{"compound": "WNi3", "space_group": "P63/mmc", "method": "r²SCAN", "V/N [A^3/atom]": 11.6}